Calculated properties

The (100) surface of Ba2BiInO6 [Fm-3m] (ending in Ba2O2 over BiInO4 and, on the other side, ending in BiInO4 over Ba2O2) was studied in r²SCAN, where its mean surface energy equals 1.05 J/m² and its mean tensile surface stress averaged over directions equals 1.2 N/m.
A (110)-oriented surface of intermetallic Ti₃Rh₂Pt [Cmmm, no. 65] (top layer a half layer of Rh, then Ti and Rh and, on the other side, top layer a half layer of Rh, then Ti and Pt) was studied in r²SCAN, where its mean surface energy equals 2.34 J/m² and its mean tensile surface stress averaged over directions equals 3.5 N/m.
Within r2SCAN+U, a (101)-oriented surface of strontium chromium fluoride SrCrF₄ [I4/mcm, no. 140] (top layer F, then Cr and, on the other side, top layer F, then Sr) is found to have a mean surface energy of 0.67 J/m², a filled surface states above valence top of 0.25 eV, an empty surface states below conduction bottom of 0.24 eV and a mean tensile surface stress averaged over directions of 0.0 N/m.
The (101) surface of ErZrSb [I4/mmm] (ending in Er over Zr and, on the other side, ending in Sb over Zr) was studied in r²SCAN, where its mean surface energy equals 1.41 J/m² and its mean tensile surface stress averaged over directions equals 1.5 N/m.
A (100)-oriented surface of zinc beryllium selenide ZnBeSe₂ [Pmc2₁, no. 26] (top layer BeSe, then ZnSe and, on the other side, top layer ZnSe, then BeSe) was studied in r²SCAN, where its mean surface energy equals 0.40 J/m² and its mean tensile surface stress averaged over directions equals 0.3 N/m.
A (211̄)-oriented surface of gadolinium yttrium oxide Gd₁₁Y₅O₂₄ [C2, no. 5] (top layer 3 O, then 3 O, 3 O, 3 O and 6 Gd and, on the other side, top layer 3 O, then 3 O, 3 O, 3 O and Gd₅Y) was studied in r²SCAN, where its mean surface energy equals 1.01 J/m², its filled surface states above valence top equals 0.46 eV, its empty surface states below conduction bottom equals 0.35 eV and its mean tensile surface stress averaged over directions equals 0.7 N/m.
Within r²SCAN, a (0001)-oriented surface of vanadium aluminum carbide V₂AlC [R3m, no. 160] (top layer V, then C and, on the other side, top layer Al, then V) is found to have a mean surface energy of 2.44 J/m² and a mean tensile surface stress averaged over directions of 1.0 N/m.
Within r²SCAN, a (111)-oriented surface of scandium boride ScB₄ [P4/mbm, no. 127] (top layer 2 Sc, then 2 B and, on the other side, top layer 2 B, then 2 B, 2 B and B) is found to have a mean surface energy of 1.86 J/m² and a mean tensile surface stress averaged over directions of 1.1 N/m.
A (101̄1)-oriented surface of intermetallic Zr₃Pt₄ [R3̄, no. 148] (top layer Zr, then Pt and Pt) was studied in r²SCAN, where its mean surface energy equals 1.91 J/m² and its mean tensile surface stress averaged over directions equals 1.9 N/m.
The (110) surface of UFe4P12 [Im-3] (ending in 2 P over Fe2P2 and, on the other side, ending in P over 2 P) was studied in r²SCAN, where its mean surface energy equals 1.80 J/m² and its mean tensile surface stress averaged over directions equals -0.1 N/m.
A (111)-oriented surface of copper manganese chromium selenide CuMnCr₄Se₈ [F4̄3m, no. 216] (top layer Cr, then Cu and, on the other side, top layer Mn, then 4 Se) was studied in r²SCAN, where its mean surface energy equals 0.69 J/m² and its mean tensile surface stress averaged over directions equals 0.2 N/m.
Within r²SCAN, a (101̄0)-oriented surface of intermetallic YPt₂Sn [P6₃/mmc, no. 194] (top layer YPt₂, then YPt₂ and, on the other side, top layer 2 Sn, then YPt₂) is found to have a mean surface energy of 1.43 J/m² and a mean tensile surface stress averaged over directions of 1.4 N/m.